Relaxed structures from a DFT study of these cases:
- an N vacancy with added H near the interface of SiO2 on the polar faces of GaN
- an N vacancy near the interface of SiO2 on the polar faces of GaN

They can include metastable forms and reference structures, such as a clean host or a free molecule. Learned potentials proposed many of the starting structures, and made any amorphous part.

A periodic cell (Ga79H7N74O73Si33), relaxed in r2SCAN:
266
Lattice="11.4786 0 0 -0.4415 11.4701 0 0.483 -0.349 25.1699" pbc="T T T"
N 2.29 8.853 0.437
N 8.45 7.207 0.5
N 4.585 11.115 0.592
N 9.371 4.186 0.693
N 6.238 4.887 0.74
N 3.211 5.739 0.709
N 0.109 6.485 0.708
N 5.4 8.018 0.679
N 1.003 3.473 0.842
N 10.701 9.566 0.823
N 7.713 10.356 0.83
N 1.877 0.462 0.851
N 10.308 1.191 0.899
N 7.187 1.927 0.884
N 4.096 2.728 0.961
Ga 10.244 7.738 1.246
Ga 4.063 9.352 1.214
Ga 3.711 0.885 1.339
Ga 8.005 5.437 1.257
Ga 1.87 7.066 1.262
Ga 7.189 8.552 1.315
Ga 1.018 10.092 1.324
Ga 6.748 0.114 1.372
Ga 8.966 2.432 1.422
Ga 2.753 4.005 1.436
Ga 11.115 4.744 1.35
Ga 4.985 6.209 1.363
Ga 0.556 1.71 1.496
Ga 5.869 3.186 1.512
Ga 9.445 10.891 1.484
N 8.049 5.496 3.249
N 1.888 7.051 3.245
N 10.243 7.778 3.237
N 4.081 9.319 3.218
N 6.743 0.119 3.333
N 3.674 0.891 3.323
N 11.143 4.729 3.306
N 4.97 6.262 3.304
N 7.179 8.538 3.27
N 1.016 10.07 3.284
N 0.578 1.684 3.416
N 8.942 2.435 3.374
N 5.858 3.187 3.424
N 2.759 3.986 3.37
N 9.41 10.845 3.408
Ga 9.375 4.237 3.94
Ga 0.113 6.527 3.897
Ga 8.498 7.264 3.923
Ga 5.404 8.052 3.917
Ga 2.342 8.813 3.937
Ga 10.734 9.542 3.943
Ga 1.908 0.381 3.957
Ga 10.282 1.171 4.01
Ga 7.181 1.898 3.997
Ga 4.074 2.68 3.993
Ga 0.991 3.482 3.996
Ga 6.295 4.996 3.956
Ga 3.202 5.781 3.954
Ga 7.627 10.318 3.96
Ga 4.537 11.079 3.958
N 1.897 0.383 5.908
N 7.167 1.907 5.934
N 4.067 2.69 5.943
N 0.99 3.474 5.928
N 9.384 4.232 5.886
N 6.273 4.995 5.899
N 3.212 5.778 5.907
N 0.12 6.529 5.871
N 8.498 7.271 5.891
N 5.421 8.048 5.893
N 2.351 8.818 5.904
N 10.746 9.558 5.899
N 7.63 10.321 5.917
N 4.544 11.083 5.926
N 10.286 1.16 5.953
Ga 0.595 1.675 6.547
Ga 8.936 2.444 6.514
Ga 5.849 3.207 6.54
Ga 11.147 4.75 6.539
Ga 8.038 5.473 6.511
Ga 1.881 7.039 6.545
Ga 10.27 7.79 6.524
Ga 9.408 10.822 6.534
Ga 6.753 0.122 6.574
Ga 3.652 0.889 6.554
Ga 2.749 4 6.551
Ga 4.974 6.275 6.574
Ga 7.18 8.549 6.552
Ga 4.112 9.306 6.587
Ga 1.023 10.083 6.565
N 8.92 2.439 8.439
N 8.008 5.428 8.446
N 6.774 0.12 8.538
N 3.657 0.895 8.507
N 0.615 1.675 8.498
N 5.84 3.209 8.487
N 2.727 4.023 8.487
N 11.142 4.755 8.49
N 4.982 6.278 8.547
N 1.876 7.049 8.491
N 10.239 7.811 8.493
N 7.208 8.549 8.535
N 1.04 10.097 8.532
N 9.427 10.823 8.48
N 4.146 9.301 8.569
Ga 10.279 1.182 8.991
Ga 8.485 7.194 9.013
Ga 7.168 1.94 9.126
Ga 4.045 2.728 9.056
Ga 9.378 4.2 9.087
Ga 0.102 6.556 9.131
Ga 4.553 11.123 9.149
Ga 1.916 0.406 9.216
Ga 0.982 3.474 9.162
Ga 6.25 4.964 9.203
Ga 3.196 5.786 9.196
Ga 2.347 8.802 9.169
Ga 10.761 9.582 9.174
Ga 7.69 10.332 9.195
Ga 5.489 8.02 9.25
H 8.289 6.756 10.628
N 10.263 1.246 10.866
N 3.987 2.78 10.936
N 9.372 4.185 11.016
N 0.001 6.656 11.035
N 7.131 1.969 11.079
N 0.918 3.469 11.138
N 3.179 5.823 11.12
N 2.418 8.817 11.116
N 10.863 9.654 11.143
N 4.556 11.15 11.14
N 6.192 4.948 11.242
N 7.783 10.409 11.159
N 1.957 0.454 11.273
N 5.619 8.05 11.281
Ga 4.201 9.317 11.52
Ga 6.809 0.178 11.732
Ga 3.759 1.07 11.748
Ga 0.468 1.634 11.672
Ga 8.938 2.408 11.653
Ga 5.702 3.109 11.726
Ga 11.107 4.841 11.654
Ga 7.998 5.281 11.716
Ga 9.592 10.994 11.658
Ga 2.704 4.03 11.781
Ga 1.809 7.051 11.844
Ga 10.121 7.939 11.79
Ga 1.145 10.09 11.897
Ga 4.905 6.296 11.97
Ga 7.484 8.7 12.109
O 10.983 0.372 13.175
O 4.837 2.091 13.214
H 2.692 3.963 13.3
O 9.009 2.072 13.433
O 11.096 5.297 13.398
O 8.42 5.555 13.412
H 1.666 7.005 13.355
O 6.677 0.048 13.501
O 1.455 9.814 13.658
O 4.791 6.298 13.794
O 7.165 9.051 13.847
Si 9.865 0.978 14.258
Si 9.784 5.439 14.292
Si 7.023 10.528 14.491
Si 4.888 2.518 14.811
O 3.266 8.156 14.803
O 8.516 11.184 14.751
O 6.08 3.649 14.858
Si 2.407 9.527 14.914
O 3.527 10.716 14.948
Si 3.937 6.711 15.106
O 3.428 3.06 15.255
O 9.783 4.166 15.283
O 9.782 6.767 15.251
O 2.745 5.612 15.369
O 10.642 1.677 15.488
O 0.857 3.665 15.75
O 5.269 1.32 15.812
O 6.083 10.466 15.817
Si 2.405 4.129 15.927
O 7.467 5.782 15.976
Si 4.65 11.193 16.024
Si 10.811 3.194 16.053
Si 6.807 4.288 16.173
O 1.585 9.501 16.294
Si 8.637 6.877 16.389
O 4.808 6.838 16.509
O 8.286 8.459 16.618
O 7.811 3.197 16.81
O 10.557 9.855 16.856
O 5.613 4.484 17.256
O 2.638 4.113 17.505
Si 0.548 9.565 17.506
Si 9.078 9.598 17.476
O 4.102 10.84 17.501
O 10.308 3.207 17.611
O 8.175 10.93 17.687
Si 5.284 5.972 17.82
O 9.166 6.393 17.846
Si 8.755 3.131 18.136
O 0.56 8.15 18.316
O 0.975 10.774 18.52
O 6.632 6.45 18.636
O 8.492 1.76 18.93
Si 2.78 4.866 18.907
O 4.079 5.845 18.887
Si 4.85 -0.213 19.036
Si 8.007 0.226 19
Si 8.149 5.956 19.038
O 9.415 9.131 19
O 6.419 0.125 19.099
O 8.314 4.341 19.135
O 1.48 5.779 19.206
O 4.048 1.161 19.345
Si 1.003 7.269 19.606
O 2.955 3.658 19.948
Si 1.208 -0.146 20.04
O 3.998 10.013 20.012
O 1.66 1.395 20.26
Si 3.137 2.102 20.305
O 2.26 8.013 20.294
Si 9.46 10.057 20.34
O 8.14 10.979 20.343
O 8.601 6.628 20.431
O 10.695 11.098 20.42
O 11.239 7.073 20.646
Si 2.85 9.361 20.962
O 1.661 10.454 21.066
Si 9.782 7.334 21.286
O 9.546 8.927 21.476
O 3.915 2.202 21.717
O 5.353 0.043 22.31
O 3.242 8.949 22.492
Si 4.822 1.467 22.811
O 9.653 6.726 22.81
O 5.738 8.952 23.39
O 4.917 4.47 23.497
O 11.061 4.577 23.534
O 1.115 7.639 23.502
O 6.035 2.23 23.584
O 9.774 2.219 23.611
O 8.357 4.402 23.625
O 2.322 5.035 23.551
O 6.97 6.557 23.648
O 1.124 1.191 23.727
O 7.783 -0.253 23.791
O 4.27 6.907 23.793
O 8.328 8.631 23.809
Si 2.274 8.699 23.788
Ga 5.595 10.692 23.757
O 9.911 10.65 23.814
Ga 0.756 5.89 23.915
Si 8.526 7.044 23.927
O 1.603 10.188 23.883
O 3.707 0.988 23.961
Si 9.786 3.759 24.037
Ga 6.598 3.999 23.96
Ga 10.857 0.889 24.094
Si 3.771 5.379 24.081
Si 5.73 7.554 24.076
Si 8.443 10.165 24.227
Si 2.301 0.265 24.26
H 7.639 1.544 25.028
H 1.5 3.068 24.988
H 11.136 9.339 24.976
H 4.659 2.408 25.116

A periodic cell (Ga79H7N74O73Si33, charge +1, net moment 1 μB), relaxed in r2SCAN:
266
Lattice="11.4786 0 0 -0.4415 11.4701 0 0.483 -0.349 25.1699" pbc="T T T"
N 2.304 8.886 0.425
N 8.464 7.241 0.505
N 4.603 11.154 0.584
N 9.387 4.22 0.694
N 6.255 4.924 0.734
N 3.229 5.775 0.707
N 0.121 6.517 0.71
N 5.418 8.055 0.673
N 1.896 0.501 0.844
N 1.02 3.511 0.839
N 10.717 9.604 0.817
N 7.73 10.393 0.829
N 10.324 1.227 0.895
N 7.206 1.966 0.882
N 4.121 2.768 0.956
Ga 1.886 7.102 1.244
Ga 10.26 7.775 1.235
Ga 4.079 9.391 1.193
Ga 3.731 0.925 1.323
Ga 11.129 4.777 1.347
Ga 8.021 5.471 1.253
Ga 7.205 8.589 1.308
Ga 1.037 10.13 1.306
Ga 6.766 0.153 1.36
Ga 8.986 2.469 1.419
Ga 2.772 4.04 1.424
Ga 5.006 6.246 1.353
Ga 0.572 1.747 1.483
Ga 5.892 3.229 1.509
Ga 9.462 10.929 1.476
N 1.912 7.092 3.232
N 10.264 7.822 3.233
N 4.107 9.362 3.205
N 6.768 0.166 3.33
N 3.698 0.937 3.315
N 11.16 4.767 3.311
N 8.074 5.538 3.251
N 5.002 6.302 3.301
N 7.204 8.581 3.268
N 1.037 10.115 3.272
N 0.598 1.727 3.409
N 8.966 2.481 3.378
N 5.889 3.236 3.427
N 2.782 4.026 3.364
N 9.431 10.891 3.405
Ga 1.93 0.427 3.934
Ga 9.391 4.281 3.945
Ga 3.231 5.824 3.929
Ga 0.137 6.569 3.875
Ga 8.522 7.305 3.914
Ga 5.428 8.096 3.9
Ga 2.367 8.857 3.908
Ga 10.756 9.587 3.923
Ga 7.65 10.36 3.948
Ga 4.561 11.123 3.935
Ga 10.304 1.216 4.002
Ga 7.209 1.943 3.993
Ga 4.104 2.726 3.974
Ga 1.014 3.522 3.983
Ga 6.329 5.043 3.961
N 1.922 0.437 5.895
N 7.203 1.96 5.94
N 4.111 2.744 5.931
N 1.02 3.516 5.926
N 9.397 4.284 5.909
N 6.324 5.051 5.921
N 3.253 5.824 5.885
N 0.152 6.572 5.854
N 8.529 7.32 5.892
N 5.451 8.097 5.886
N 2.378 8.866 5.879
N 10.768 9.61 5.885
N 7.657 10.366 5.914
N 4.572 11.133 5.911
N 10.311 1.211 5.956
Ga 3.682 0.946 6.515
Ga 0.616 1.719 6.537
Ga 8.969 2.491 6.528
Ga 5.889 3.261 6.535
Ga 2.789 4.049 6.513
Ga 11.171 4.796 6.511
Ga 1.919 7.084 6.501
Ga 10.303 7.837 6.496
Ga 7.211 8.592 6.543
Ga 1.049 10.13 6.522
Ga 9.432 10.873 6.522
Ga 6.782 0.172 6.551
Ga 8.079 5.547 6.556
Ga 5.008 6.325 6.557
Ga 4.137 9.355 6.552
N 1.93 7.088 8.447
N 6.803 0.178 8.52
N 3.687 0.963 8.472
N 0.637 1.722 8.516
N 8.961 2.485 8.473
N 5.892 3.276 8.499
N 2.78 4.077 8.454
N 11.166 4.796 8.465
N 8.07 5.533 8.546
N 5.027 6.332 8.542
N 10.305 7.859 8.46
N 7.232 8.592 8.539
N 4.162 9.357 8.543
N 1.066 10.147 8.492
N 9.447 10.873 8.48
Ga 10.302 1.21 9.026
Ga 4.09 2.785 9.032
Ga 1.961 0.436 9.149
Ga 7.2 1.985 9.121
Ga 1.034 3.552 9.086
Ga 9.419 4.25 9.113
Ga 0.164 6.588 9.06
Ga 8.566 7.313 9.115
Ga 2.359 8.845 9.114
Ga 10.79 9.626 9.13
Ga 4.577 11.184 9.087
Ga 6.296 5.036 9.216
Ga 3.244 5.834 9.161
Ga 5.497 8.082 9.213
Ga 7.703 10.372 9.168
N 10.326 1.218 10.949
N 4.028 2.828 10.922
N 0.147 6.613 10.961
N 7.167 2.008 11.097
N 0.991 3.552 11.067
N 9.418 4.191 11.057
N 3.247 5.85 11.086
N 2.37 8.86 11.066
N 10.855 9.632 11.084
N 7.755 10.421 11.122
N 4.551 11.226 11.06
N 1.985 0.473 11.259
N 6.235 5.015 11.268
N 5.483 8.127 11.275
Ga 0.584 1.743 11.424
Ga 4.096 9.434 11.465
Ga 6.787 0.242 11.716
Ga 3.78 1.115 11.712
Ga 8.988 2.392 11.71
Ga 5.735 3.152 11.718
Ga 11.163 4.86 11.653
Ga 10.444 7.874 11.73
Ga 9.557 10.918 11.704
Ga 2.763 4.081 11.758
Ga 8.03 5.238 11.812
Ga 1.902 7.067 11.807
Ga 1.102 10.117 11.882
Ga 4.91 6.331 11.996
Ga 6.935 9.023 12.176
H 9.421 7.768 12.857
O 4.933 1.992 13.171
O 6.074 10.729 13.248
H 2.76 3.958 13.274
H 1.732 6.974 13.311
O 10.627 -0.111 13.364
O 8.832 1.844 13.429
O 11.109 5.355 13.383
O 8.417 5.423 13.508
O 1.377 9.672 13.61
O 4.761 6.36 13.809
O 7.461 8.778 13.894
Si 9.654 0.764 14.331
Si 9.823 5.375 14.332
Si 6.938 10.182 14.566
Si 4.933 2.39 14.79
O 6.084 3.553 14.861
O 3.115 8.052 14.944
Si 2.273 9.44 14.922
O 3.381 10.645 14.927
O 8.123 11.198 14.968
Si 3.872 6.63 15.146
O 3.462 2.882 15.248
O 9.861 4.037 15.221
O 2.754 5.435 15.317
O 9.789 6.666 15.326
O 10.539 1.517 15.458
O 5.376 1.117 15.672
O 0.887 3.425 15.705
O 5.851 10.095 15.751
Si 2.416 3.957 15.906
Si 10.817 3.019 16.023
O 7.444 5.698 15.997
Si 4.546 11.037 15.988
Si 6.799 4.201 16.186
O 1.413 9.518 16.267
Si 8.603 6.796 16.419
O 4.755 6.716 16.54
O 8.208 8.374 16.616
O 7.828 3.12 16.793
O 10.413 9.853 16.883
O 5.595 4.368 17.259
O 2.622 4.001 17.485
Si 8.949 9.531 17.503
Si 0.417 9.575 17.512
O 4.018 10.822 17.486
O 10.315 3.08 17.581
O 7.974 10.808 17.711
Si 5.248 5.845 17.848
O 9.128 6.343 17.882
Si 8.765 3.033 18.126
O 0.471 8.163 18.322
O 0.86 10.791 18.508
O 6.595 6.319 18.668
O 8.475 1.664 18.913
Si 2.694 4.791 18.88
O 4.038 5.708 18.905
Si 4.74 -0.205 19.025
Si 7.892 0.165 19.023
O 9.303 9.064 19.016
O 6.301 0.161 19.122
O 8.337 4.247 19.126
O 1.413 5.758 19.076
Si 8.127 5.859 19.068
O 3.913 1.161 19.296
Si 0.955 7.231 19.562
O 2.755 3.609 19.96
O 3.883 10.025 19.996
Si 1.096 -0.204 20.056
O 2.248 7.925 20.24
Si 3.037 2.069 20.322
Si 9.356 10.005 20.348
O 1.589 1.308 20.364
O 8.015 10.9 20.361
O 10.569 11.072 20.402
O 8.581 6.531 20.462
O 11.216 7.023 20.632
Si 2.766 9.297 20.926
O 1.501 10.301 21.034
Si 9.762 7.282 21.284
O 9.499 8.872 21.473
O 3.91 2.21 21.675
O 5.344 0.068 22.301
O 3.209 8.917 22.448
Si 4.826 1.503 22.787
O 9.661 6.722 22.828
O 5.73 8.987 23.383
O 6.048 2.263 23.547
O 4.921 4.492 23.497
O 11.082 4.589 23.536
O 1.088 7.682 23.522
O 9.774 2.242 23.618
O 8.369 4.43 23.628
O 2.33 5.08 23.551
O 6.979 6.585 23.646
O 1.133 1.224 23.726
Ga 5.61 10.73 23.74
O 7.798 -0.225 23.785
O 4.285 6.937 23.791
Si 2.272 8.723 23.773
O 8.334 8.655 23.817
O 9.925 10.674 23.808
Ga 6.608 4.028 23.945
Ga 0.757 5.922 23.91
Si 8.534 7.068 23.932
O 1.649 10.232 23.866
O 3.717 1.051 23.954
Si 9.798 3.785 24.035
Ga 10.867 0.916 24.084
Si 3.782 5.412 24.076
Si 5.743 7.589 24.068
Si 8.457 10.192 24.223
Si 2.321 0.309 24.252
H 7.664 1.588 25.025
H 1.513 3.111 24.984
H 11.146 9.374 24.969
H 4.684 2.448 25.11

A periodic cell (Ga79H7N74O73Si33), relaxed in r2SCAN:
266
Lattice="11.4786 0 0 -0.4415 11.4701 0 0.483 -0.349 25.1699" pbc="T T T"
N 2.297 8.864 0.432
N 8.457 7.217 0.499
N 4.595 11.126 0.586
N 9.38 4.195 0.689
N 6.247 4.897 0.735
N 3.221 5.75 0.704
N 0.116 6.493 0.705
N 5.409 8.03 0.673
N 1.013 3.483 0.839
N 10.709 9.576 0.82
N 7.723 10.368 0.828
N 1.886 0.472 0.85
N 10.318 1.2 0.895
N 7.197 1.937 0.878
N 4.107 2.739 0.956
Ga 10.253 7.748 1.241
Ga 4.071 9.364 1.206
Ga 3.721 0.896 1.333
Ga 11.124 4.752 1.347
Ga 8.014 5.446 1.253
Ga 1.878 7.076 1.254
Ga 7.197 8.563 1.311
Ga 1.027 10.102 1.321
Ga 6.757 0.125 1.366
Ga 8.977 2.441 1.418
Ga 2.764 4.015 1.431
Ga 4.995 6.221 1.356
Ga 0.565 1.721 1.493
Ga 5.881 3.197 1.506
Ga 9.455 10.902 1.48
N 8.063 5.506 3.245
N 1.901 7.063 3.237
N 10.255 7.79 3.233
N 4.095 9.331 3.211
N 6.757 0.131 3.329
N 3.688 0.902 3.318
N 11.156 4.739 3.304
N 4.985 6.274 3.298
N 7.194 8.549 3.266
N 1.028 10.081 3.281
N 0.591 1.696 3.413
N 8.956 2.445 3.37
N 5.874 3.198 3.419
N 2.773 3.997 3.366
N 9.424 10.857 3.405
Ga 9.388 4.246 3.936
Ga 3.217 5.794 3.945
Ga 0.127 6.539 3.889
Ga 8.512 7.274 3.918
Ga 5.418 8.064 3.91
Ga 2.357 8.825 3.929
Ga 10.747 9.554 3.939
Ga 1.922 0.393 3.951
Ga 10.296 1.182 4.008
Ga 7.197 1.909 3.994
Ga 4.09 2.691 3.985
Ga 1.005 3.493 3.992
Ga 6.31 5.007 3.951
Ga 7.641 10.329 3.956
Ga 4.552 11.091 3.951
N 1.914 0.397 5.904
N 7.189 1.919 5.933
N 4.09 2.702 5.934
N 1.008 3.486 5.927
N 9.399 4.239 5.884
N 6.292 5.006 5.895
N 3.232 5.794 5.897
N 0.138 6.543 5.862
N 8.515 7.281 5.887
N 5.44 8.061 5.886
N 2.369 8.83 5.896
N 10.761 9.571 5.895
N 7.649 10.332 5.913
N 4.563 11.094 5.919
N 10.305 1.172 5.952
Ga 3.673 0.902 6.542
Ga 0.611 1.687 6.546
Ga 8.957 2.453 6.521
Ga 5.871 3.218 6.536
Ga 2.774 4.015 6.534
Ga 11.161 4.767 6.528
Ga 8.056 5.483 6.51
Ga 1.899 7.052 6.537
Ga 10.286 7.802 6.518
Ga 7.199 8.561 6.548
Ga 9.425 10.836 6.535
Ga 6.773 0.134 6.57
Ga 4.994 6.288 6.566
Ga 4.131 9.317 6.58
Ga 1.041 10.094 6.554
N 8.032 5.435 8.447
N 6.797 0.132 8.532
N 3.682 0.91 8.494
N 0.637 1.692 8.507
N 8.947 2.443 8.45
N 5.868 3.219 8.486
N 2.763 4.043 8.467
N 11.156 4.776 8.477
N 5.01 6.292 8.539
N 1.897 7.063 8.483
N 10.258 7.823 8.483
N 7.23 8.559 8.531
N 1.062 10.107 8.519
N 9.446 10.84 8.481
N 4.167 9.313 8.561
Ga 10.301 1.188 9.014
Ga 4.071 2.742 9.046
Ga 8.507 7.204 9.011
Ga 7.191 1.946 9.133
Ga 1.014 3.515 9.118
Ga 9.401 4.207 9.093
Ga 0.123 6.575 9.125
Ga 4.576 11.136 9.138
Ga 1.948 0.409 9.19
Ga 6.272 4.977 9.201
Ga 3.224 5.806 9.184
Ga 5.511 8.033 9.248
Ga 2.369 8.815 9.164
Ga 10.78 9.594 9.166
Ga 7.709 10.341 9.198
H 8.319 6.762 10.627
N 10.314 1.248 10.909
N 4.013 2.794 10.926
N 9.4 4.181 11.025
N 0.024 6.672 11.03
N 7.16 1.972 11.088
N 0.965 3.533 11.09
N 3.212 5.847 11.104
N 2.436 8.836 11.111
N 10.879 9.659 11.115
N 4.574 11.166 11.118
N 6.213 4.961 11.242
N 7.797 10.418 11.154
N 1.988 0.466 11.269
N 5.638 8.067 11.28
Ga 0.556 1.712 11.513
Ga 4.22 9.338 11.514
Ga 6.826 0.179 11.74
Ga 3.792 1.083 11.747
Ga 8.968 2.404 11.689
Ga 5.73 3.118 11.722
Ga 11.129 4.867 11.651
Ga 8.023 5.286 11.713
Ga 9.604 10.978 11.696
Ga 2.748 4.062 11.765
Ga 1.836 7.068 11.836
Ga 10.145 7.955 11.787
Ga 1.14 10.097 11.891
Ga 4.928 6.316 11.974
Ga 7.502 8.714 12.114
O 4.849 2.08 13.202
O 10.81 0.12 13.286
H 2.714 3.973 13.282
H 1.702 6.978 13.344
O 8.962 1.991 13.448
O 11.11 5.297 13.401
O 8.432 5.545 13.413
O 6.597 -0.055 13.489
O 1.409 9.749 13.642
O 4.774 6.317 13.795
O 7.204 9.018 13.864
Si 9.779 0.884 14.31
Si 9.795 5.421 14.296
Si 6.946 10.472 14.527
Si 4.881 2.493 14.805
O 3.232 8.145 14.849
O 6.069 3.626 14.857
Si 2.347 9.504 14.916
O 3.43 10.726 14.948
O 8.349 11.215 14.925
Si 3.915 6.698 15.116
O 3.418 3.028 15.241
O 9.786 4.129 15.261
O 9.783 6.738 15.27
O 2.735 5.58 15.362
O 10.623 1.63 15.476
O 0.849 3.618 15.745
O 5.262 1.282 15.791
O 5.955 10.355 15.809
Si 2.393 4.095 15.92
Si 10.799 3.144 16.038
O 7.458 5.753 15.975
Si 4.571 11.165 16.02
Si 6.796 4.261 16.174
O 1.512 9.49 16.287
Si 8.623 6.849 16.393
O 4.79 6.805 16.519
O 8.252 8.425 16.618
O 7.802 3.169 16.805
O 10.497 9.861 16.868
O 5.602 4.452 17.258
O 2.633 4.081 17.499
Si 0.491 9.572 17.509
Si 9.019 9.579 17.479
O 4.026 10.851 17.505
O 10.295 3.167 17.598
O 8.089 10.888 17.701
Si 5.269 5.937 17.827
O 9.151 6.37 17.852
Si 8.745 3.098 18.131
O 0.516 8.164 18.33
O 0.928 10.787 18.514
O 6.616 6.412 18.645
O 8.471 1.729 18.929
Si 2.748 4.847 18.898
O 4.063 5.805 18.895
Si 4.793 -0.202 19.035
Si 7.951 0.206 19.01
Si 8.138 5.924 19.043
O 9.361 9.109 19.001
O 6.361 0.136 19.103
O 8.31 4.31 19.131
O 1.452 5.779 19.157
O 3.995 1.174 19.343
Si 0.98 7.26 19.593
Si 1.156 -0.161 20.043
O 2.877 3.651 19.96
O 3.945 10.025 20.012
O 1.623 1.371 20.3
Si 3.09 2.099 20.32
O 2.249 7.983 20.283
Si 9.411 10.041 20.336
O 8.591 6.596 20.437
O 8.082 10.952 20.352
O 10.637 11.094 20.405
O 11.228 7.053 20.646
Si 2.809 9.345 20.952
O 1.589 10.404 21.057
Si 9.77 7.318 21.282
O 9.526 8.91 21.471
O 3.896 2.209 21.717
O 5.355 0.057 22.3
O 3.226 8.948 22.48
Si 4.82 1.479 22.803
O 9.652 6.725 22.813
O 5.735 8.964 23.382
O 4.923 4.482 23.49
O 11.068 4.581 23.529
O 2.328 5.049 23.547
O 1.107 7.651 23.507
O 6.034 2.241 23.573
O 9.779 2.225 23.609
O 8.362 4.407 23.622
O 6.973 6.567 23.645
O 1.133 1.202 23.726
Ga 5.602 10.706 23.746
O 7.79 -0.244 23.787
O 4.275 6.92 23.789
O 8.329 8.639 23.81
Si 2.271 8.707 23.785
O 9.918 10.657 23.81
Ga 0.759 5.898 23.911
Si 8.529 7.053 23.927
O 1.608 10.199 23.882
O 3.715 0.994 23.961
Si 9.792 3.766 24.032
Ga 6.602 4.008 23.953
Ga 10.866 0.896 24.088
Si 3.777 5.391 24.075
Si 5.735 7.567 24.07
Si 8.451 10.174 24.224
Si 2.308 0.275 24.26
H 7.652 1.555 25.022
H 1.509 3.078 24.985
H 11.144 9.348 24.973
H 4.671 2.418 25.111
